First-principles data

formula  space group  case  functional  remark  surface energy [J/m²]
Nb2WCN2  No. 187  (11-20) surface, 7.3 Å film  HSE06  doubtful: it includes the strain energy of another functional's geometry  3.10
tetragonal double perovskite Ba2YTaO6  -  (100) surface, 11.8 Å film  PBEsol  -  1.14
Mo2RhNi  No. 47  (110) surface, 8.8 Å film  PET-OMat-S (machine-learned potential)  -  2.22
TaPd2  I4/mmm  (001) surface, 12.5 Å film  r²SCAN+SOC  -  2.20
Hf4S  No. 13  (001) surface, 5.7 Å film  rMS-RPBEl  doubtful: it includes the strain energy of another functional's geometry  1.79
TiNi2Cu  No. 59  (100) surface, 6.3 Å film  PBEsol  -  2.13
Fe2Co2Al7  No. 12  (010) surface, 11.1 Å film  HSE06  doubtful: it includes the strain energy of another functional's geometry  1.87
Zr2S  No. 164  (11-20) surface, 10.6 Å film  HSE06  doubtful: it includes the strain energy of another functional's geometry  1.79
Ta2NbAl2  No. 127  (101) surface, 12.4 Å film  PBEsol  -  2.60
Pu2Pd2In  No. 127  (100) surface, 3.7 Å film  HSE06  not the ground state; doubtful: it includes the strain energy of another functional's geometry  1.08
Ta3In  No. 123  (110) surface, 9.6 Å film  SG4  -  2.19
MgTi2Mo  No. 123  (110) surface, 4.5 Å film  PET-OMAD-S (machine-learned potential)  -  1.64